{"formula": "Pd7GaAs2", "sg": "I4/mmm", "case": "(001) surface", "xc": "DFT-r2SCAN", "surface formation energy [J m⁻²]": 0.91}
{"formula": "InLi3O3", "sg": "P1", "xc": "DFT-HSE06", "calculated smallest valence-to-conduction band separation at the same k-point [eV]": 4.96, "calculated SOC-corrected band gap [eV]": 4.80}
{"formula": "Th2Te3F2", "sg": "R3m", "xc": "DFT-r2SCAN", "enthalpy of formation [eV/atom]": -2.49}
{"formula": "Th2N", "sg": "R-3m", "xc": "DFT-r2SCAN", "enthalpy of formation [eV/atom]": -0.92}
{"formula": "Y3LaN4", "sg": "P4/nmm", "xc": "DFT-PBEsol", "magnetic moment per atom [μB per atom]": 0.00}
{"formula": "GaHf5Ge3", "sg": "P6_3/mcm", "xc": "DFT-r2SCAN", "calculated bandgap energy [eV]": 0.00}
{"formula": "AgY4Na3Se6S2", "sg": "R-3m", "xc": "DFT-r2SCAN", "magnetic moment per atom [μB per atom]": 0.00}
{"formula": "Be2RuH6", "sg": "C2/m", "xc": "DFT-r2SCAN", "magnetic moment per atom [μB per atom]": 0.00}
{"formula": "AlMgCaPN4", "sg": "I-4", "case": "(101) facet", "xc": "DFT-r2SCAN", "remark": "may be polar", "surface formation energy [J m⁻²]": 2.03}
{"formula": "Ta2LiN3", "sg": "P6_3/mcm", "xc": "DFT-r2SCAN", "B_0 [GPa]": 258}
{"formula": "Au6V9Nb3C8", "sg": "P31m", "xc": "DFT-r2SCAN", "enthalpy of formation [eV/atom]": -0.48}
{"formula": "Ca9Ge2S8", "sg": "Cm", "case": "(100) surface", "xc": "DFT-r2SCAN", "remark": "may be polar", "surface formation energy [J m⁻²]": 0.45}
{"formula": "MoTe2O7", "sg": "P2_1/c", "xc": "DFT-r2SCAN", "magnetic moment per atom [μB per atom]": 0.00}
{"formula": "Sn5ZnHg6Cu11BTe24", "sg": "P1", "xc": "DFT-r2SCAN", "V/N [Å^3/atom]": 29.6}
{"formula": "Ti3MgN4", "sg": "Cmmm", "case": "(201) facet", "xc": "DFT-r2SCAN", "r2SCAN E_ads(H2, molecular) [eV]": -0.07}
{"formula": "Cd4S4HBr", "sg": "P2_1/m", "xc": "r2SCAN+rVV10", "magnetic moment per atom [μB per atom]": 0.00}